{"formula": "Cu2CdGeSSe3(010) surface", "sg": "Cm", "case": "12.0 Å thick", "xc": "PBEsol", "surface energy [J/m2]": 0.56}
{"formula": "NiNbO4", "sg": "I41md", "case": "(110) surface, 9.3 Å film", "xc": "r2SCAN", "surface energy [J/m2]": 0.89}